Calculated properties

rutile GeO2 (space group P42/mnm), F on O's site next to Sb on Ge's site / HSE06 / E(2+/0) - E_VBM: 3.32 eV / E_CBM - E(2+/0): 0.42 eV
MgAl2S4 (space group R-3m), Mg_Al center / DD-RSH-CAM (remark: further charges may be stable) / E(+/0) - E_VBM: 0.43 eV / E_CBM - E(+/0): 3.31 eV / E(0/−) - E_VBM: 0.83 eV / E_CBM - E(0/−): 2.92 eV
Ca2ZrSi4O12 (space group P21/m), (001) surface, ending in O over 2 O, from the bulk band edges / HSE06 / ionization energy: 7.87 eV
LaNi2P2 (space group I4/mmm), v_P⁰ center, P-rich chemical potentials / r2SCAN / formation energy before relaxation: 2.83 eV / change in total magnetization: 0.0 μB
monoclinic HfO2 (space group P21/c), In_Hf–Nb_Hf / PBE0 / E(+/0) - E_VBM: 0.76 eV / E(0/−) - E_VBM: 4.38 eV / E(−/2−) - E_VBM: 5.20 eV
zinc-blende InP (space group F-43m), Be_In–Si_In / HSE06 / binding energy of the complex ((Be_In-Si_In)⁰ formed from Be_In⁻ + Si_In⁺, positive means attraction): 0.21 eV
AgCuZrTe3 (space group C2/m), (40-1) surface plane, Te-terminated, with Cu and Te beneath / r2SCAN+rVV10 / scalar surface stress ½ Tr f (positive if tensile): 0.2 N/m
BaMgGe (space group P4/nmm), (101) surface plane, Ba-terminated, with Mg beneath / r2SCAN / work function φ: 1.83 eV
Ti5CuSb3 (space group P63/mcm), neutral Cu vacancy, Cu-rich / r2SCAN / formation energy before relaxation: 0.86 eV
BaInGaF6 (space group P3m1), (11-22) surface, ending in half a plane of F over InF, from the bulk band edges / r2SCAN / ionization energy: 5.71 eV
Si-I, Ga_Si–N_Si / r2SCAN / E_rel (lowest found at r = 3.85 Å, q = 0, zero at the nearest pair): 0.84 eV / E_rel (lowest found at r = 4.52 Å, q = 0, zero at the nearest pair): 1.02 eV / E_rel (lowest found at r = 5.45 Å, q = 0, zero at the nearest pair): 1.02 eV
YB2C2 (space group P4/mbm), (101) surface, ending in half a plane of Y over BC / r2SCAN / work function φ: 2.80 eV
α-quartz SiO2 (space group P3221), S on O's site next to interstitial F / HSE06 (remark: S_O–F_i(+3) can rearrange into a lower defect; S_O–F_i(+3) may not be converged; the host may rearrange around S_O–F_i(+3); shallow levels aren't counted) / maximum stable defect charge q: 3 e
K4GeSe4 (space group P-43n), Sb_Ge center, 6c position, (x, y, z) = (0.25, 0.5, 0) / DD-RSH-CAM / E(+/0) - E_VBM: 2.80 eV / E_CBM - E(+/0): 1.63 eV / E(0/−) - E_VBM: 3.46 eV / E_CBM - E(0/−): 0.97 eV
Ge0.5Ti0.5O2 (space group P42/mnm), random alloy / r2SCAN / avg. NN spacing (Ge–O): 1.90 Å / avg. NN spacing (Ti–O): 1.95 Å
HoZn3 (space group Pnma), (001) surface plane, Ho-terminated, with Zn beneath / r2SCAN / γ_surf: 1.32 J m⁻²